Within r²SCAN on HSE06 geometries, the point defect Os_Ti in tetragonal SrTiO3 (+2 charge state, S = 1, near-C1 symmetry) (remark: some of the distortion may be the host's own) is found to have a summed spin population Σρ(O) of 0.75 electrons, a summed spin population Σρ(Os) of 1.16 electrons, a summed spin population Σρ(Sr) of 0.02 electrons and a summed spin population Σρ(Ti) of 0.07 electrons.